{"compound": "GaSb (110) surface, otherwise clean", "system": "reaction PH2* → PH* + H* (decomposition of an adsorbed fragment; the group's H moves to a surface Sb atom that is three or more bonds from its site, and its P atom bonds to a surface Ga atom that is two bonds from its site) at two bonded surface atoms (Ga-PH2 and Sb-H), 1.58 nm² slab cell", "method": "transition-state theory on RPBE//r2SCAN+rVV10", "remark": "r2SCAN+rVV10 missed its lab check on barriers; the surface rearranged as it relaxed", "log10 of the rate constant of crossing the barrier in s⁻¹ (400 °C)": -0.5, "log10 of the rate constant of crossing the barrier in s⁻¹ (550 °C)": 1.8, "log10 of the rate constant of crossing the barrier in s⁻¹ (700 °C)": 3.4}
{"compound": "IrCl3* on O-precovered Ir(111), 9.7 O nm⁻²", "system": "simulation cell of 1.03 nm² in the surface plane", "method": "RPBE//rev-vdW-DF2", "remark": "the same calculation in rev-vdW-DF2 missed its lab check on clean surfaces; the layer rearranges into a higher form than its reference, and a lower one may exist; it may split as it lands; the search may have missed a lower arrangement of the layer", "change in adsorption energy from the clean surface (positive if weaker) [eV]": 2.20}
{"compound": "H-covered AlN(0001)", "system": "reaction Ga(C2H5)3(g) + H* → Ga(C2H5)2* + C2H6(g) (exchange with a surface group; the molecule's C atom bonds to the surface group's H atom, and the rest of the molecule stays on the surface) at a surface Al atom, H on three top atoms in four, 1.00 nm² cell", "method": "RPBE//r2SCAN+rVV10", "remark": "not checked against measurements; other bonds change too", "reaction energy (from the separated reactants to the separated products) [eV]": -1.60, "reaction energy (from the separated reactants to the adsorbed products, before desorption) [eV]": -1.39, "desorption energy of the gaseous product [eV]": -0.21}
{"compound": "cubic RuAl", "space_group": "Pm-3m", "system": "nitrogen interstitial (N_i), CsCl-type structure, 108-site supercell", "method": "r²SCAN", "Bader charge of N [e]": -1.69, "shortest N-Al distance [Å]": 1.82, "coordination number of N": 6, "relaxation volume [Å³]": 7.2, "lowest principal value of the elastic dipole tensor [eV]": 7.2, "middle principal value of the elastic dipole tensor [eV]": 7.2}
{"compound": "initially bare Mo(110), then modified (added H: 1.2 per nm²)", "system": "recoil ejection of MoH from the surface, kick along the outward normal to the group MoH as a whole with ligands that it shared with its neighbours, which has 10 Mo-Mo and 2 H-Mo bonds to the surface and whose Mo lies 1.11 Å below the highest atom, 0.84 nm² cell at 0 K, one trajectory after a recoil of 7.852 eV, the departing fragment being the kicked atoms with any ligands that hung on them, less any that have broken away", "method": "r2SCAN molecular dynamics", "magnetic moment within the departing fragment's atomic spheres (at 143.29 fs) [μB]": 4.46, "magnetic moment within the departing fragment's atomic spheres (at 186.95 fs) [μB]": 4.53, "magnetic moment within the departing fragment's atomic spheres (at 236.82 fs) [μB]": 4.55}
{"compound": "amorphous indium-zinc oxide (1:5 In:Zn)", "system": "Zn atom (bonded to 4 O; 2.74 Å from the defect) at interstitial H (charge -1; as a hydroxyl; nearest metals Zn at 2.4 Å, Zn at 2.5 Å, Zn at 2.7 Å, Zn at 2.8 Å and Zn at 2.8 Å)", "method": "r²SCAN", "remark": "not checked against measurements; a learned potential made the glass; it may ionize in a larger cell; metals trap two of the electrons, and in HSE06 such forms are almost never as stable as charge +1; without the cell's charged background, about 0.2 eV higher per unit of positive charge; with the core hole its sign may differ", "initial-state Zn 1s binding-energy shift (relative to its element's mean in the defect-free film) [eV]": -0.19, "initial-state Zn 1s binding-energy shift (relative to the same atom without the defect) [eV]": -0.37}
{"compound": "an extra Be atom in amorphous Ti37Al27C36", "system": "relaxed from the largest voids, mean over sites", "method": "r²SCAN", "remark": "a learned potential made the glass", "magnetic moment of Be (at the easiest hop's saddle) [μB]": 0, "distance from Be to its nearest atom (at the easiest hop's saddle) [Å]": 2.05}
{"compound": "H/Ge(111) at a coverage of one H on every top-layer Ge atom", "system": "etch step (*Ge)GeF3 + HF(g) → *GeH + GeF4(g) (HF breaking the last Ge-Ge back bond), periodic slab with a lateral area of 1.25 nm²", "method": "rev-vdW-DF2//r2SCAN+rVV10", "remark": "not checked against measurements", "adsorption energy before reaction (negative if bound) [eV]": -0.34, "reaction energy (from the separated reactants to the separated products) [eV]": 0.65, "reaction energy (from the separated reactants to the adsorbed products, before desorption) [eV]": 0.48, "desorption energy of the gaseous product [eV]": 0.17}